{"compound": "amorphous phase of In-Ga-Zn-O with 2:1:2 cation stoichiometry", "system": "O atom (bonded to 1 In, 1 Ga and 2 Zn; 2.80 Å from the defect) at an O vacancy holding two H (charge +2; as one H on metal and a hydroxyl; the missing O was bonded to 2 In, 1 Ga and 1 Zn; nearest metals Zn at 1.9 Å, In at 2.2 Å, Ga at 2.4 Å, In at 2.6 Å and Zn at 3.2 Å)", "method": "r²SCAN", "remark": "such values missed their lab check; a learned potential made the glass", "nuclear quadrupole coupling constant C_Q of ¹⁷O [MHz]": -1.78, "electric-field-gradient (EFG) asymmetry η": 0.61}
{"compound": "amorphous phase of In-Ga-Zn-O with 10:1:1 cation stoichiometry", "system": "O atom (bonded to 3 In; 2.82 Å from the defect) at interstitial H (charge -1; as H on metal; nearest metals In at 1.9 Å, In at 2.2 Å, In at 2.5 Å, In at 3.4 Å and In at 3.6 Å)", "method": "LAK on r²SCAN geometries", "remark": "such values missed their lab check; a learned potential made the glass; usually not the lowest form at this charge; includes a lasting rearrangement of the glass", "nuclear quadrupole coupling constant C_Q of ¹⁷O [MHz]": 4.89}
{"compound": "amorphous gallium-zinc oxide (5:1 Ga:Zn)", "system": "O atom (bonded to 3 Ga; 2.83 Å from the defect) at interstitial H (charge -1; as a hydroxyl; nearest metals Ga at 2.3 Å, Zn at 2.4 Å, Ga at 2.5 Å, Ga at 2.6 Å and Ga at 2.7 Å)", "method": "LAK on r²SCAN geometries", "remark": "such values missed their lab check; a learned potential made the glass; metals trap two of the electrons, and in HSE06 such forms are almost never as stable as charge +1; includes a lasting rearrangement of the glass", "nuclear quadrupole coupling constant C_Q of ¹⁷O [MHz]": 4.64}
{"compound": "glassy InGaZnO₄", "system": "O atom (bonded to 2 In, 1 Ga and 1 Zn; to 2 In and 1 Zn without the defect; 3.97 Å from the defect) at interstitial H (charge -1; as H on metal; nearest metals Zn at 1.6 Å, In at 2.0 Å, Zn at 2.5 Å, Zn at 2.5 Å and Ga at 3.0 Å)", "method": "HSE06 on r²SCAN geometries", "remark": "such values missed their lab check; a learned potential made the glass; usually not the lowest form at this charge; the sign means little, as η is near 1", "nuclear quadrupole coupling constant C_Q of ¹⁷O [MHz]": 2.05}
{"compound": "amorphous indium-gallium oxide (1:1 In:Ga)", "system": "O atom (bonded to 1 In and 3 Ga at 1.85 to 2.58 Å), defect-free, melt-quenched sample 2", "method": "r²SCAN", "remark": "such values missed their lab check; a learned potential made the glass", "nuclear quadrupole coupling constant C_Q of ¹⁷O [MHz]": -4.32, "electric-field-gradient (EFG) asymmetry η": 0.84}
{"compound": "amorphous phase of In-Ga-Zn-O with 5:1:6 cation stoichiometry", "system": "O atom (bonded to 2 In and 2 Zn at 2.01 to 2.22 Å), defect-free, melt-quenched sample 2", "method": "HSE06 on r²SCAN geometries", "remark": "such values missed their lab check; a learned potential made the glass", "nuclear quadrupole coupling constant C_Q of ¹⁷O [MHz]": -2.16}
{"compound": "amorphous In-Ga-Zn oxide (In:Ga:Zn = 1:1:2)", "system": "O atom (bonded to 1 Ga and 3 Zn; 3.00 Å from the defect) at an O vacancy holding one H (charge -1; as H on metal; the missing O was bonded to 1 In, 1 Ga and 2 Zn; nearest metals In at 1.7 Å, In at 2.1 Å, Zn at 2.2 Å, Ga at 2.7 Å and Zn at 3.2 Å)", "method": "LAK on r²SCAN geometries", "remark": "such values missed their lab check; a learned potential made the glass; metals trap two of the electrons, and in HSE06 such forms are almost never as stable as charge +1; includes a lasting rearrangement of the glass", "nuclear quadrupole coupling constant C_Q of ¹⁷O [MHz]": 1.86}
{"compound": "amorphous phase of In-Ga-Zn-O with 4:2:3 cation stoichiometry", "system": "O atom (bonded to 3 In and 1 Zn; 3.74 Å from the defect) at interstitial H (charge +1; as a hydroxyl; nearest metals Zn at 2.3 Å, In at 2.6 Å, In at 2.6 Å, Zn at 2.6 Å and In at 3.0 Å)", "method": "HSE06 on r²SCAN geometries", "remark": "such values missed their lab check; a learned potential made the glass; the structure isn't a minimum in HSE06; includes a lasting rearrangement of the glass", "nuclear quadrupole coupling constant C_Q of ¹⁷O [MHz]": 2.54}
{"compound": "amorphous gallium-zinc oxide (2:1 Ga:Zn)", "system": "O atom (bonded to 3 Ga; 2.67 Å from the defect) at an O vacancy holding one H (charge -1; as H on metal; the missing O was bonded to 2 Ga and 2 Zn; nearest metals Ga at 1.1 Å, Ga at 1.7 Å, Zn at 2.5 Å, Ga at 3.2 Å and Zn at 3.4 Å)", "method": "r²SCAN", "remark": "such values missed their lab check; a learned potential made the glass; metals trap two of the electrons, and in HSE06 such forms are almost never as stable as charge +1; includes a lasting rearrangement of the glass", "nuclear quadrupole coupling constant C_Q of ¹⁷O [MHz]": 6.19, "electric-field-gradient (EFG) asymmetry η": 0.12}
{"compound": "amorphous phase of In-Ga-Zn-O with 1:2:1 cation stoichiometry", "system": "O atom (bonded to 1 In and 2 Ga; 2.83 Å from the defect) at an O vacancy (charge 0; the missing O was bonded to 2 Ga and 1 Zn; nearest metals Zn at 1.6 Å, Ga at 1.6 Å, Ga at 1.6 Å, Ga at 3.1 Å and Ga at 3.3 Å)", "method": "r²SCAN", "remark": "such values missed their lab check; a learned potential made the glass", "nuclear quadrupole coupling constant C_Q of ¹⁷O [MHz]": 5.36, "electric-field-gradient (EFG) asymmetry η": 0.43}
{"compound": "amorphous In-Ga-Zn oxide (In:Ga:Zn = 1:1:4)", "system": "O atom (bonded to 1 Ga and 3 Zn; 3.42 Å from the defect) at an O vacancy holding one H (charge +1; as H on metal; the missing O was bonded to 1 Ga and 2 Zn; nearest metals Ga at 1.7 Å, Zn at 1.9 Å, Zn at 2.9 Å, Ga at 3.4 Å and Zn at 3.4 Å)", "method": "HSE06 on r²SCAN geometries", "remark": "such values missed their lab check; a learned potential made the glass", "nuclear quadrupole coupling constant C_Q of ¹⁷O [MHz]": 3.69}
{"compound": "amorphous phase of In-Ga-Zn-O with 5:1:3 cation stoichiometry", "system": "O atom (bonded to 2 In and 1 Zn; 3.02 Å from the defect) at an O vacancy holding two H (charge 0; as two H on metals; the missing O was bonded to 3 In and 1 Zn; nearest metals In at 1.9 Å, In at 2.5 Å, In at 2.5 Å, Zn at 2.6 Å and In at 3.6 Å)", "method": "LAK on r²SCAN geometries", "remark": "such values missed their lab check; a learned potential made the glass", "nuclear quadrupole coupling constant C_Q of ¹⁷O [MHz]": 4.29}
{"compound": "glassy In₂O₃", "system": "O atom (bonded to 4 In; 3.35 Å from the defect) at interstitial H (charge -1; as a hydroxyl; nearest metals In at 2.9 Å, In at 2.9 Å, In at 2.9 Å, In at 3.0 Å and In at 3.0 Å)", "method": "LAK on r²SCAN geometries", "remark": "such values missed their lab check; a learned potential made the glass; it may ionize in a larger cell; metals trap two of the electrons, and in HSE06 such forms are almost never as stable as charge +1; includes a lasting rearrangement of the glass; the sign means little, as η is near 1", "nuclear quadrupole coupling constant C_Q of ¹⁷O [MHz]": 2.37}
{"compound": "amorphous In-Ga oxide (In:Ga = 3:1)", "system": "O atom (bonded to 2 In and 1 Ga; 2.89 Å from the defect) at interstitial H (charge -1; as a hydroxyl; nearest metals In at 2.4 Å, In at 2.5 Å, In at 2.6 Å, Ga at 2.9 Å and In at 2.9 Å)", "method": "r²SCAN", "remark": "such values missed their lab check; a learned potential made the glass; it may ionize in a larger cell; metals trap two of the electrons, and in HSE06 such forms are almost never as stable as charge +1", "nuclear quadrupole coupling constant C_Q of ¹⁷O [MHz]": 5.35, "electric-field-gradient (EFG) asymmetry η": 0.21}
{"compound": "amorphous indium-zinc oxide (1:3 In:Zn)", "system": "O atom (bonded to 2 In and 2 Zn at 2.01 to 2.15 Å), defect-free, melt-quenched sample 4", "method": "r²SCAN", "remark": "such values missed their lab check; a learned potential made the glass", "nuclear quadrupole coupling constant C_Q of ¹⁷O [MHz]": -1.54, "electric-field-gradient (EFG) asymmetry η": 0.54}
{"compound": "amorphous In-Zn oxide (In:Zn = 5:1)", "system": "O atom (bonded to 4 In; 2.80 Å from the defect) at an O vacancy (charge +2; the missing O was bonded to 3 In and 1 Zn; nearest metals Zn at 2.5 Å, In at 2.6 Å, In at 2.7 Å, In at 2.7 Å and In at 3.0 Å)", "method": "r²SCAN", "remark": "such values missed their lab check; a learned potential made the glass", "nuclear quadrupole coupling constant C_Q of ¹⁷O [MHz]": -2.16, "electric-field-gradient (EFG) asymmetry η": 0.25}
{"compound": "amorphous phase of In-Ga-Zn-O with 3:2:1 cation stoichiometry", "system": "O atom (of a hydroxyl; neighbours Ga at 2.05 Å (which has 6 O), In at 2.26 Å (5 O), In at 2.54 Å (5 O); H at 0.984 Å; 0.98 Å from the defect) at interstitial H (charge +1; as a hydroxyl; nearest metals Ga at 2.4 Å, In at 2.6 Å, Zn at 2.6 Å, Ga at 2.8 Å and In at 3.1 Å)", "method": "r²SCAN", "remark": "such values missed their lab check; a learned potential made the glass", "nuclear quadrupole coupling constant C_Q of ¹⁷O [MHz]": -5.21, "electric-field-gradient (EFG) asymmetry η": 0.58}
{"compound": "amorphous indium-zinc oxide (1:2 In:Zn)", "system": "O atom (bonded to 1 In and 3 Zn at 1.94 to 2.22 Å), defect-free, melt-quenched sample 2", "method": "HSE06 on r²SCAN geometries", "remark": "such values missed their lab check; a learned potential made the glass", "nuclear quadrupole coupling constant C_Q of ¹⁷O [MHz]": 1.91}
{"compound": "amorphous indium-gallium oxide (2:1 In:Ga)", "system": "O atom (bonded to 4 In; 2.59 Å from the defect) at interstitial H (charge -1; as H on metal; nearest metals In at 1.9 Å, In at 1.9 Å, Ga at 2.5 Å, Ga at 2.6 Å and In at 3.2 Å)", "method": "LAK on r²SCAN geometries", "remark": "such values missed their lab check; a learned potential made the glass; usually not the lowest form at this charge; includes a lasting rearrangement of the glass", "nuclear quadrupole coupling constant C_Q of ¹⁷O [MHz]": -1.96}
{"compound": "amorphous phase of In-Ga-Zn-O with 2:1:1 cation stoichiometry", "system": "O atom (bonded to 2 In, 1 Ga and 1 Zn at 1.88 to 2.40 Å), defect-free, melt-quenched sample 1", "method": "r²SCAN with semicore states", "remark": "such values missed their lab check; a learned potential made the glass", "nuclear quadrupole coupling constant C_Q of ¹⁷O [MHz]": 3.47}
{"compound": "amorphous phase of In-Ga-Zn-O with 3:1:1 cation stoichiometry", "system": "O atom (of a hydroxyl; neighbours Zn at 2.12 Å (which has 4 O), In at 2.20 Å (5 O), In at 2.27 Å (4 O); H at 0.985 Å; 0.99 Å from the defect) at interstitial H (charge -1; as a hydroxyl; nearest metals In at 2.5 Å, Zn at 2.7 Å, In at 2.7 Å, In at 2.8 Å and Zn at 3.1 Å)", "method": "LAK on r²SCAN geometries", "remark": "such values missed their lab check; a learned potential made the glass; it may ionize in a larger cell; metals trap two of the electrons, and in HSE06 such forms are almost never as stable as charge +1", "nuclear quadrupole coupling constant C_Q of ¹⁷O [MHz]": -5.73, "electric-field-gradient (EFG) asymmetry η": 0.24}
{"compound": "amorphous phase of In-Ga-Zn-O with 3:1:2 cation stoichiometry", "system": "O atom (bonded to 3 In and 1 Zn at 1.87 to 2.59 Å), defect-free, melt-quenched sample 1", "method": "LAK on r²SCAN geometries", "remark": "such values missed their lab check; a learned potential made the glass", "nuclear quadrupole coupling constant C_Q of ¹⁷O [MHz]": 3.78}
{"compound": "amorphous phase of In-Ga-Zn-O with 2:2:1 cation stoichiometry", "system": "O atom (bonded to 1 In, 1 Ga and 1 Zn at 1.83 to 2.10 Å), defect-free, melt-quenched sample 8", "method": "r²SCAN with semicore states", "remark": "such values missed their lab check; a learned potential made the glass", "nuclear quadrupole coupling constant C_Q of ¹⁷O [MHz]": 4.15}
{"compound": "amorphous phase of In-Ga-Zn-O with 1:3:6 cation stoichiometry", "system": "O atom (bonded to 1 Ga and 3 Zn at 1.87 to 2.43 Å), defect-free, melt-quenched sample 3", "method": "HSE06 on r²SCAN geometries", "remark": "such values missed their lab check; a learned potential made the glass", "nuclear quadrupole coupling constant C_Q of ¹⁷O [MHz]": 3.62}